{"formula": "InGaAl2N4", "sg": "C2/m, monoclinic", "xc": "HSE", "mean atomic volume [Å^3/atom]": 9.6}
{"formula": "Cu4HgSn", "sg": "C2/m, monoclinic", "xc": "r²SCAN", "mean atomic volume [Å^3/atom]": 15.0}